With HSE06-D3//r2SCAN+rVV10, we obtain for CF4 adsorbed on a free monolayer of WSe2 (coverage 0.66 per nm², intact) (remark: not checked against measurements) an adsorption energy (negative if bound) of -0.18 eV.
Calculations on the reaction Pt(cod)* + O* → Pt(cyclo[CH2CH2CHCHCH2CHCHCH])* + OH* on Pt(111) (cod: 1,5-cyclooctadiene) with harmonic transition-state theory on optB88-vdW//rev-vdW-DF2 (remark: the same calculation in rev-vdW-DF2 missed its lab check on barriers) yield a log10 of the forward rate constant in s⁻¹ (200 °C, per site at unit coverages) of 0.8, a log10 of the forward rate constant in s⁻¹ (300 °C, per site at unit coverages) of 3.0, a log10 of the forward rate constant in s⁻¹ (400 °C, per site at unit coverages) of 4.5 and a log10 of the backward rate constant in s⁻¹ (300 °C, per site at unit coverages) of 6.5.
Calculations on the second transition state in the aqueous cleavage of the Si-Si bond of SiF3-SiH2BH3⁻ (a cluster model of boron-doped silicon) by OH⁻ (3 further explicit waters, etchant at 1 mol/L, associative path; at this point: Si-Si breaks and H transfer) with B3LYP-D4/C-PCM (remark: continuum solvation is poor at so high a charge) yield a Si-Si distance (bond to the leaving group) of 3.221 Å and a magnitude of the imaginary frequency of 382 cm-1.
Calculations on the band of the bend of CH bonded to three Si (2 modes per cell) at the reacting site before the step Cl* + H* → HCl(g) (at neighbouring atoms of two dimers in one row (Si-Cl and C-H)) on otherwise clean Si(001)-(2×1) surface (cell area 2.4 nm²) with r2SCAN+rVV10 yield a harmonic wavenumber of the band's lowest mode of 919 cm-1 and a harmonic wavenumber of the band's highest mode of 935 cm-1.
Calculations on a Zn atom (bonded to 4 O at 1.96 to 2.12 Å) (the lower in coupling of 2 such) in non-crystalline Ga-Zn oxide of metal composition Ga:Zn = 1:5 (melt-quench model no. 4, without defects) with r²SCAN (remark: such values missed their lab check; a learned potential made the glass) yield a quadrupole coupling C_Q of ⁶⁷Zn of 21.9 MHz and a field-gradient asymmetry η of 0.85.
With r²SCAN, we obtain for the Bᵢ defect in tetragonal ordered In₀.₅Al₀.₅P (#115) (remark: the spin is unsure; a lower state may be missing) a local moment on the B atom (charge -2, in its PAW sphere) of 0.02 μB.
With r²SCAN, we obtain for an O atom (bonded to 3 In and 1 Ga; 3.63 Å from the defect) at an O vacancy (charge 0; the missing O was bonded to 2 In and 2 Ga; nearest metals Ga at 1.5 Å, Ga at 1.7 Å, In at 2.5 Å, In at 2.7 Å and In at 3.6 Å) in non-crystalline In-Ga oxide of metal composition In:Ga = 3:1 (remark: such values missed their lab check; a learned potential made the glass) a quadrupole coupling C_Q of ¹⁷O of -1.58 MHz and a field-gradient asymmetry η of 0.61.
Calculations on an O atom (bonded to 1 Ga and 2 Zn at 1.83 to 1.95 Å) in amorphous Ga-Zn oxide (Ga:Zn = 1:2) (defect-free, quenched sample 3) with HSE06 on r2SCAN geometries (remark: such values missed their lab check; a learned potential made the glass; the sign means little, as η is near 1) yield a quadrupole coupling C_Q of ¹⁷O of 4.60 MHz.